Computed values

| Crystal | System | Theory | Remark | Thermochemical onset at 0 K [eV] |
|---|---|---|---|---|
| electron-impact ion-pair formation from gas-phase C2H3Cl giving C2H3⁺ and Cl⁻ | parent molecule: chloroethylene | ωB97M-V//ωB97X-D3(BJ) | not checked against measurements | 8.94 |
| gas-phase dissociative ionization e⁻ + AlMe2Et → AlMe2⁺ + C2H5 + 2 e⁻ | - | PBE0-D3(BJ)//ωB97X-D3(BJ) | not checked against measurements | 9.30 |
| gas-phase dissociative electron attachment e⁻ + Cu(acac)(SMe2) → Cu(SMe2) + acac⁻ | acac: acetylacetonato | PBE0-D3(BJ)//ωB97X-D3(BJ) | not checked against measurements | 1.37 |
| SiHClI + Br⁺ + 2e⁻ channel in the electron ionization of gas-phase SiHClBrI | - | ωB97M-V//ωB97X-D3(BJ) | not checked against measurements | 15.55 |